First-principles data

At the r2SCAN level, Ti5SnN (Immm) shows a calculated band gap in the presence of spin-orbit coupling of 0.00 eV.
According to r2SCAN, ScHfN (P3m1) has a calculated band gap in the presence of spin-orbit coupling of 0.00 eV.
At the r2SCAN level, Mg2Pd5Te (Pbam) shows a calculated band gap in the presence of spin-orbit coupling of 0.00 eV.
At the r²SCAN+rVV10 level, La4CoTe2 (I4/mmm) shows a calculated band gap in the presence of spin-orbit coupling of 0.00 eV.
At the HSE06 level, copper gallium telluride (P3m1) shows a calculated band gap in the presence of spin-orbit coupling of 0.00 eV. Experiment gives CuGaTe2 (phase not stated) a band gap of 1.23 eV (298 K, direct).
At the HSE06 level, Tl2Ra3O5Cl2 (I4/mmm) shows a calculated band gap in the presence of spin-orbit coupling of 0.00 eV.
According to HSE06, HgTh2N2 (I4/mmm) has a calculated band gap in the presence of spin-orbit coupling of 0.00 eV.
According to HSE06, Y4SnGeTe2 (I-4m2) has a calculated band gap in the presence of spin-orbit coupling of 0.00 eV.
At the r2SCAN level, W2AlSi (P4mm) shows a calculated band gap in the presence of spin-orbit coupling of 0.00 eV.
According to r²SCAN+U, La3Mn4AmO12 (Pm) has a calculated band gap in the presence of spin-orbit coupling of 0.00 eV.
According to r2SCAN, TaNi12Ge3 (P4/mmm) has a calculated band gap in the presence of spin-orbit coupling of 0.00 eV.
According to r²SCAN+rVV10, BaIr (P63/mmc) has a calculated band gap in the presence of spin-orbit coupling of 0.00 eV.
According to r²SCAN+rVV10, rock-salt yttrium antimonide has a calculated band gap in the presence of spin-orbit coupling of 0.00 eV.
At the r2SCAN level, Cs2Tl3Pb (C2/c) shows a calculated band gap in the presence of spin-orbit coupling of 0.00 eV.
At the r2SCAN level, Y6CoPt2 (P21/c) shows a calculated band gap in the presence of spin-orbit coupling of 0.00 eV.
At the HSE06 level, SnSe (P63/mmc) shows a calculated band gap in the presence of spin-orbit coupling of 0.00 eV. As measured, SnSe (Pnma) has a band gap of 0.9 eV (indirect).
At the r2SCAN level, Zr5GeSb3 (P63/mcm) shows a calculated band gap in the presence of spin-orbit coupling of 0.00 eV.
At the r2SCAN level, PrRh2Sn4 (Pnma) (remark: 4f levels left out) shows a calculated band gap in the presence of spin-orbit coupling of 0.00 eV.
According to HSE06, ZrTiTe (Pnma) has a calculated band gap in the presence of spin-orbit coupling of 0.00 eV.
According to r²SCAN+rVV10, Y2GaBi (Cmcm) has a calculated band gap in the presence of spin-orbit coupling of 0.00 eV.
At the HSE06 level, Y3Ag4AsS8 (R-3m) shows a calculated band gap in the presence of spin-orbit coupling of 1.20 eV.
At the r2SCAN level, V6Mo5Pt (Immm) shows a calculated band gap in the presence of spin-orbit coupling of 0.00 eV.
At the r2SCAN level, Y4PuSe5 (Immm) shows a calculated band gap in the presence of spin-orbit coupling of 0.00 eV.
According to r2SCAN, MgPt15Zn4 (P4/mmm) has a calculated band gap in the presence of spin-orbit coupling of 0.00 eV.